crystal; symmetry; system; theory; lowest q = 0 optical phonon frequency ν_opt (minus sign if imaginary) [cm-1]
lanthanum yttrium gallium germanide (LaYGaGe); Amm2, #38; -; MACE-MPA-0 (machine-learned potential); 80.18
W; Pm-3n; +1% uniaxial strain along [110]; GFN1-xTB (tight binding); 43.32